We ran r2SCAN on β-Ga2O3 (C2/m) with Ta on 2.5% of the Ga sites (9.5×10²⁰ cm⁻³) (periodic array of neutral dopants, site beside 6 O, at the undoped r2SCAN lattice, a competing form, moved to the site beside 4 O, site symmetry m) (remark: not checked against measurements) and found that its energy relative to the preferred form with site symmetry m is 0.80 eV, its mean nearest-neighbor distance of Ta is 1.940 Å, its shortest nearest-neighbor distance of Ta is 1.872 Å, its longest nearest-neighbor distance of Ta is 1.988 Å, its displacement of Ta from the lattice site is 0.44 Å and its magnetic moment per dopant is 0.97 μB.
We ran r2SCAN on W_Mg-doped MgZnO2 (Pmc21) at 6.25% site fraction, 1.3×10²¹ W/cm³ (ordered alloy, periodic array of neutral dopants, at the undoped r2SCAN lattice, third-lowest competing form, site symmetry m) (remark: not checked against measurements) and found that its energy relative to the preferred form with site symmetry m is 0.19 eV, its mean nearest-neighbor distance of W is 2.045 Å, its shortest nearest-neighbor distance of W is 1.875 Å, its longest nearest-neighbor distance of W is 2.115 Å, its displacement of W from the lattice site is 0.56 Å and its magnetic moment per dopant is 2 μB.
We ran r2SCAN on oxygen-doped 4H-SiC (P6_3mc) containing 1.3×10²¹ cm⁻³ of substitutional O_Si (2.78% of that sublattice) (periodic array of neutral dopants, site beside 4 C (hexagonal), at the undoped r2SCAN lattice, fourth-lowest competing form, site symmetry 3m) (remark: not checked against measurements) and found that its energy relative to the preferred form with site symmetry m is 0.48 eV, its mean nearest-neighbor distance of O is 1.954 Å, its shortest nearest-neighbor distance of O is 1.841 Å, its longest nearest-neighbor distance of O is 2.294 Å and its displacement of O from the lattice site is 0.22 Å.